- MnGeO4 in C2/m: MS0 (remark: doubtful) hole effective mass (harmonic mean over directions) 2.086 m_e